Crystal & Space group & System & Theory & Result & experiment \\
\hline
Al3SbO6 & R-3, no. 148 & - & r²SCAN+rVV10 & density 4.44 g cm⁻³; energy relative to the most stable decomposition products 29 meV/atom; atomisation energy per atom 5.98 eV per atom & - \\
Mn3C6N8S3 & P-6 & - & r²SCAN+U+rVV10 & density 2.53 g cm⁻³; energy relative to the most stable decomposition products 305 meV/atom & - \\
CoF3 & C2/c & - & r²SCAN+U & density 4.01 g cm⁻³; energy relative to the most stable decomposition products -130 meV/atom & CoF3 (hexagonal, R-3c): density = 3.88 g/cm³ \\
NbVS4 & Pbcm & - & r²SCAN+rVV10 & density 4.03 g cm⁻³; atomisation energy per atom 5.14 eV per atom & - \\
CrCo2Ge & P6_3/mmc, no. 194 & - & r2SCAN & density 8.03 g cm⁻³; energy relative to the most stable decomposition products 196 meV/atom; atomisation energy per atom 4.11 eV per atom; D(EF) 0.86 per eV per atom & - \\
AuCu4PO4 & I-4, no. 82 & - & r²SCAN+rVV10 & density 6.92 g cm⁻³; energy relative to the most stable decomposition products 256 meV/atom; atomisation energy per atom 4.40 eV per atom & - \\
La4NiSb5 & P-4m2 & - & r²SCAN+rVV10 & density 6.62 g cm⁻³; energy relative to the most stable decomposition products 35 meV/atom; atomisation energy per atom 4.82 eV per atom; D(EF) 0.29 per eV per atom & - \\
NiMn3Si & P2_13, no. 198 & - & r2SCAN & density 6.60 g cm⁻³; energy relative to the most stable decomposition products 31 meV/atom; atomisation energy per atom 4.13 eV per atom; D(EF) 0.44 per eV per atom & - \\
Pd2NiIn & Fm-3m & - & PBEsol & density 10.90 g cm⁻³; D(EF) 0.59 per eV per atom & - \\
Ga2AlB3 & P-1 & no spin & r2SCAN & density 4.61 g cm⁻³; atomisation energy per atom 4.57 eV per atom; D(EF) 0.164 per eV per atom & - \\
yttrium orthovanadate & P4/nbm, no. 125 & - & r2SCAN & density 4.83 g cm⁻³; energy relative to the most stable decomposition products 77 meV/atom; atomisation energy per atom 6.58 eV per atom & YVO4 (I41/amd): density = 4.22 g/cm³ (298 K) \\
Fe12NaCs3O20 & Fm-3, no. 202 & - & r²SCAN+U & density 3.96 g cm⁻³; energy relative to the most stable decomposition products 102 meV/atom & - \\